Computed values

| Compound | Symmetry | System | Functional | Mean-field Curie temperature by linear response [K] |
|---|---|---|---|---|
| Fe$_{3}$Ni | R$\bar{3}$m | transition: Curie | PBE linear response, mean field | 1540 |